austenite (iron), (001) face, 3.5 Å film
functional: PBE
remark: not the ground state
magnetic moment: 2.75 μB per atom

NiMnCl4, free-standing 2D crystal
functional: HSE06
magnetic moment: 1.17 μB per atom